Calculated properties

crystal & symmetry & case & theory & remark & result \\
\hline
tetragonal In$_3$GaP$_4$ & P$\bar{4}$m2 & neutral Cu at an interstitial site (Cu$_{i}$), +1.6% biaxial strain in the (001) plane of the ordered structure, 32-atom supercell & GGA-PBE & - & maximum change in position of a host atom 0.082 Å \\
3R graphite (carbon) & - & - & rev-vdW-DF2 & doubtful: the k-points may have missed a band edge, or a crossing of bands & computed ε(lowest unoccupied) − ε(highest occupied) 0.112 eV \\
YSc3AlN5 & Cm & - & GGA-PBEsol & - & average volume per atom 11.3 Å3/atom \\
rhombohedral Cu$_2$SeBr & R3m & (11$\bar{2}$0) surface, 3.9 Å thin film & GGA-PBEsol & - & electronic density of states near the Fermi level (within about 0.2 eV) 0.954 states/eV per atom \\
orthorhombic VPtNi & Imm2 & - & SevenNet-0 (machine-learned potential) & without LO-TO splitting & highest-frequency Γ mode without LO–TO splitting 217 cm^-1 \\
orthorhombic In$_4$GaNAs$_4$ & Imm2 & - & GGA-PBEsol & - & average volume per atom 24.0 Å3/atom \\
hafnium triselenide & - & sheet & PET-MAD-S 1.6 (machine-learned potential) & - & highest Γ-point phonon frequency of the simulation cell 291.5 cm^-1 \\
TiNbSi4 & Pmma & (100) surface, 5.4 Å film & GGA-PBEsol & - & average nearest-neighbour interatomic distance 2.478 Å; z$_{max}$ − z$_{min}$ of the slab's atomic positions 3.864 Å; shortest interatomic distance d$_{min}$ 2.354 Å \\